Calculated properties

Si(110), with one H on each top Si atom, ordered monolayer of the alkyne C10H18 (Si-H* + R-C≡CH → Si-CH=CHR*, R = octyl), 3.19 molecules per nm², 2 per cell
functional: optB88-vdW on rev-vdW-DF2 geometries
remark: not checked against measurements
reaction energy per molecule (from the uncoated surface and the gas, negative if favourable): -2.87 eV

bare (110)-oriented NiAl surface, ordered monolayer of the amine C10H6F17N (R-NH2 → RNH2*, R = 1H,1H,2H,2H-perfluorodecyl), 3.46 molecules/nm², 2 per cell
functional: r²SCAN+rVV10 on rev-vdW-DF2 geometries
remark: not checked against measurements
reaction energy per molecule (from the uncoated surface and the gas, negative if favourable): -1.76 eV
work function of the uncoated surface: 4.87 eV

bare (10-10)-oriented AlN surface, ordered monolayer of the amine C4H11N (R-NH2 → RNH2*, R = butyl), 3.24 molecules/nm², 1 per cell
functional: BEEF-vdW on rev-vdW-DF2 geometries
remark: not checked against measurements; protons moved, so the layer isn't quite the equation's product
reaction energy per molecule (from the uncoated surface and the gas, negative if favourable): -2.51 eV

pristine Ni(111), ordered monolayer of the alcohol C8H18O (R-OH → RO* + ½ H2, R = octyl), 3.85 molecules/nm², 1 per cell
functional: r²SCAN+rVV10 on rev-vdW-DF2 geometries
remark: not checked against measurements
reaction energy per molecule (from the uncoated surface and the gas, negative if favourable): -1.55 eV
work function of the uncoated surface: 5.03 eV

bare tetragonal SrTiO3(001), SrO-ended, ordered monolayer of the carboxylic acid C11H5F17O2 (R-COOH → RCOO* + H*, R = 1H,1H,2H,2H-perfluorodecyl, H* on a surface anion), 2.2 molecules/nm², 2 per cell
functional: optB88-vdW on rev-vdW-DF2 geometries
remark: not checked against measurements
reaction energy per molecule (from the uncoated surface and the gas, negative if favourable): -3.54 eV

bare (100)-oriented TiN surface, ordered monolayer of the phosphonic acid C7H9O3P (R-PO(OH)2 → RPO3H* + ½ H2, R = benzyl), 3.74 molecules/nm², 1 per cell
functional: optB88-vdW on rev-vdW-DF2 geometries
remark: not checked against measurements
reaction energy per molecule (from the uncoated surface and the gas, negative if favourable): -3.82 eV

pristine Rh(111), ordered monolayer of the carboxylic acid C3H6O2 (R-COOH → RCOO* + ½ H2, R = ethyl), 4.02 molecules/nm², 1 per cell
functional: r²SCAN+rVV10 on rev-vdW-DF2 geometries
remark: not checked against measurements
reaction energy per molecule (from the uncoated surface and the gas, negative if favourable): -1.20 eV
work function of the uncoated surface: 5.24 eV

pristine Co(0001), ordered monolayer of the thiol C12H10S (R-SH → RS* + ½ H2, R = biphenyl-4-yl), 3.81 molecules/nm², 2 per cell
functional: r²SCAN+rVV10 on rev-vdW-DF2 geometries
remark: not checked against measurements
reaction energy per molecule (from the uncoated surface and the gas, negative if favourable): -2.38 eV
work function of the uncoated surface: 5.12 eV

(0001)-oriented α-Al2O3 with a hydroxylated surface (15.3 bridging OH sites/nm²), ordered monolayer of the aminosilane C15H36N2Si (O-H* + R-SiMe2(NMe2) → O-SiMe2R* + HNMe2, R = 11-aminoundecyl), 2.56 molecules/nm², 2 per cell
functional: r²SCAN+rVV10 on rev-vdW-DF2 geometries
remark: not checked against measurements
reaction energy per molecule (from the uncoated surface and the gas, negative if favourable): -1.05 eV

bare (110)-oriented RuAl surface, ordered monolayer of the alkyne C10H18 (R-C≡CH → RCC* + ½ H2, R = octyl), 3.99 molecules/nm², 1 per cell
functional: r²SCAN+rVV10 on rev-vdW-DF2 geometries
remark: not checked against measurements; r2SCAN+rVV10's magnetism here may be an artefact
reaction energy per molecule (from the uncoated surface and the gas, negative if favourable): -3.07 eV
work function of the uncoated surface: 4.81 eV

bare (001) surface of the monoclinic polymorph of HfO2, ordered monolayer of the phosphonic acid C6H6F9O3P (R-PO(OH)2 → RPO3H* + H*, R = 1H,1H,2H,2H-perfluorohexyl, H* on a surface anion), 3.79 molecules/nm², 1 per cell
functional: r²SCAN+rVV10 on rev-vdW-DF2 geometries
remark: not checked against measurements; the surface may rebuild to a lower form
reaction energy per molecule (from the uncoated surface and the gas, negative if favourable): -4.38 eV

pristine Al(111), ordered monolayer of the phosphonic acid C18H39O3P (R-PO(OH)2 → RPO3H* + ½ H2, R = octadecyl), 3.63 molecules/nm², 1 per cell
functional: r²SCAN+rVV10 on rev-vdW-DF2 geometries
remark: not checked against measurements; a thicker slab binds a little more weakly
reaction energy per molecule (from the uncoated surface and the gas, negative if favourable): -3.95 eV

pristine Ir(111), ordered monolayer of the phosphonic acid C11H25O4P (R-PO(OH)2 → RPO3H* + ½ H2, R = 11-hydroxyundecyl), 3.93 molecules/nm², 1 per cell
functional: rev-vdW-DF2
remark: not checked against measurements; a thicker slab probably binds a little more strongly
reaction energy per molecule (from the uncoated surface and the gas, negative if favourable): -2.24 eV
reaction energy per area (from the uncoated surface and the gas, negative if favourable): -8.8 eV/nm²

pristine Pt(111), ordered monolayer of the carboxylic acid C9H18O2 (R-COOH → RCOO* + ½ H2, R = octyl), 4.28 molecules/nm², 2 per cell
functional: r²SCAN+rVV10 on rev-vdW-DF2 geometries
remark: not checked against measurements
reaction energy per molecule (from the uncoated surface and the gas, negative if favourable): -0.97 eV
work function of the uncoated surface: 5.84 eV

bare Ta(110), ordered monolayer of the carboxylic acid C9H18O2 (R-COOH → RCOO* + ½ H2, R = octyl), 5.21 molecules per nm², 2 per cell
functional: BEEF-vdW on rev-vdW-DF2 geometries
remark: not checked against measurements; a carboxylate has bent over, and binds through its carbon too
reaction energy per molecule (from the uncoated surface and the gas, negative if favourable): -3.01 eV

bare wurtzite ZnO(10-10), ordered monolayer of the carboxylic acid C9H18O2 (R-COOH → RCOO* + H*, R = octyl, H* on a surface anion), 3.98 molecules per nm², 2 per cell
functional: r²SCAN+rVV10 on rev-vdW-DF2 geometries
remark: not checked against measurements
reaction energy per molecule (from the uncoated surface and the gas, negative if favourable): -2.80 eV

clean rutile TiO2(110), ordered monolayer of C6H6O (R-OH → RO* + H*, R = phenyl, H* on a surface anion), 2.61 molecules/nm², 1 per cell
functional: rev-vdW-DF2
remark: not checked against measurements; sensitive to the slab's thickness
reaction energy per molecule (from the uncoated surface and the gas, negative if favourable): -1.47 eV
reaction energy per area (from the uncoated surface and the gas, negative if favourable): -3.8 eV/nm²

clean rutile SnO2(110), ordered monolayer of the amine C12H27N (R-NH2 → RNH2*, R = dodecyl), 3.11 molecules/nm², 2 per cell
functional: rev-vdW-DF2
remark: not checked against measurements; sensitive to the slab's thickness
reaction energy per molecule (from the uncoated surface and the gas, negative if favourable): -2.66 eV
reaction energy per area (from the uncoated surface and the gas, negative if favourable): -8.3 eV/nm²

4H-SiC(0001) surface with 1 ML OH (one per outermost Si atom), ordered monolayer of the aminosilane C15H35NSi (O-H* + R-SiMe2(NMe2) → O-SiMe2R* + HNMe2, R = undecyl), 3.05 molecules/nm², 1 per cell
functional: r²SCAN+rVV10 on rev-vdW-DF2 geometries
remark: not checked against measurements; on the hexagonally stacked one of this polytype's two terraces; the reference surface relaxed to a lower form
reaction energy per molecule (from the uncoated surface and the gas, negative if favourable): -0.87 eV